| formula | space group | case | theory | remark | formation energy E_f [eV] |
|---|---|---|---|---|---|
| NbRh2Pt | P4/mmm | neutral Rh-on-Nb antisite, 32-atom cell, from the pure elements | PET-OMat-S (machine-learned potential) | - | 2.66 |
| monoclinic Pb4SnS4Se | Cm | neutral F at an interstitial site (F_i), 30-atom supercell, referenced to the pure elements | HSE06 | doubtful: it includes the strain energy of another functional's geometry | -1.88 |
| InGa2Al3Sb6 | Pm | neutral Ga vacancy (site 1 of 2), 48-atom cell, from the pure elements | AM05 | doubtful: it includes the strain energy of another functional's geometry | 2.13 |
| tetragonal CsNiC2N2Br | I4/mmm | neutral vacant N site (VN), 28-atom supercell, referenced to the pure elements | r2SCAN+rVV10 | - | 5.18 |
| monoclinic Rb2Cd2OSe2 | C2/m | neutral vacant O site (VO), 28-atom supercell, referenced to the pure elements | GAM | doubtful: it includes the strain energy of another functional's geometry | 2.35 |
| triclinic Sr2ZrTaO6 | P-1 | neutral vacant O site (VO) (site 1 of 3), 30-atom supercell, referenced to the pure elements | HSE06 | doubtful: it includes the strain energy of another functional's geometry | 6.48 |
| tetragonal MnRh2Ga4 | P4/mmm | neutral vacant Ga site (VGa), 28-atom supercell, referenced to the pure elements | PBEsol | - | 1.92 |
| orthorhombic YCuSi | Pmmm | neutral vacant Y site (VY) (next to 4 Cu and 8 Si), 24-atom supercell, referenced to the pure elements | PET-OMAD-S (machine-learned potential) | - | 4.63 |